First-principles data

Q: What does LAK on r2SCAN geometries give for an In atom (neighbours O at 2.06, 2.13, 2.28, 2.32 and 2.48 Å; H at 1.80 Å; nearest metal Ga at 3.01 Å; 1.8 Å from the defect) at interstitial H (charge -1; as H on metal; nearest metals In at 1.8 Å, Zn at 2.7 Å, Zn at 2.7 Å, Ga at 2.9 Å and Ga at 3.3 Å) in a-InGaZnO4 (low density, 5.24 g/cc) (remark: such values missed their lab check, which had only other elements; a learned potential made the glass; usually not the lowest form at this charge)?
A: The C_Q(¹¹⁵In) is -238 MHz and the ηQ is 0.73.